Simulation summary

amorphous ZrSiO4, one Kr atom, at one cell's lowest site, centred 2.76 Å from the nearest atom of the undisturbed glass, closest contact Kr to O 3.09 Å, at rest by r2SCAN+rVV10 (remark: a learned potential made the glass; bonds of the glass change) → Bader topological charge of Kr 0.01 e, displacement of the most displaced atom of the amorphous host 0.99 Å, glass deformation energy E_def 0.17 eV, strain energy remaining after removal of the gas 0.05 eV
InGaZnO4 in the amorphous state, one Kr atom, at one cell's bottleneck, centred 1.62 Å from the nearest atom of the undisturbed glass, closest contact Kr to Zn 2.59 Å, at the transition state by r2SCAN+rVV10 (remark: a learned potential made the glass; bonds of the glass change; a lower path may be missing) → Bader topological charge of Kr 0.02 e, displacement of the most displaced atom of the amorphous host 1.25 Å, glass deformation energy E_def 3.13 eV